Calculations on PtSeI (No. 2) with rev-vdW-DF2 yield a net moment of 0.00 μB/atom.